BaAuAl2 [Cmcm]
functional: r2SCAN meta-GGA
EFG Vzz (Au): 15.6 ×10²¹ V/m²
electric field gradient asymmetry η at the gold nucleus: 0.74

RhPt3Ga [Cmcm, orthorhombic]
functional: r2SCAN meta-GGA
electric field gradient asymmetry η at the rhodium nucleus: 0.33

VPdPtAu [P4mm, tetragonal], Au-197 Mossbauer data
functional: r2SCAN meta-GGA
gold quadrupole splitting Δ: 0.70 mm/s
EFG Vzz (Au): 6.55 ×10²¹ V/m²
electric field gradient asymmetry η at the gold nucleus: 0.17

Ca8P2N3 [C2/m, monoclinic]
functional: r2SCAN meta-GGA
ΔHf: -1.06 eV/atom